Simulation summary

[r2SCAN] Mn4V3Ta (space group Pmmm): resistivity times mean free path along worst axis = 13.0 ×10⁻¹⁶ Ω m², spin polarisation of current = 16 %
[r2SCAN] Zn3Mg9La (space group C2/m): mean Bader charge (La) = 1.02 e, mean Bader charge (Mg) = 1.03 e, mean Bader charge (Zn) = -3.23 e
[r2SCAN] Ni3Mn2La (space group P6/mmm): absorption of a small sphere in water (400 to 700 nm) = 15 μm²/μm³, absorption of a small sphere in water (700 to 1350 nm) = 4.8 μm²/μm³
[r2SCAN] LiLa2Rh4As3 (space group P-4m2): interband ε2 (0.5 eV) = 34, interband ε2 (0.75 eV) = 35, interband ε2 (1 eV) = 32, interband ε2 (1.25 eV) = 28, interband ε2 (1.5 eV) = 21, interband ε2 (2 eV) = 16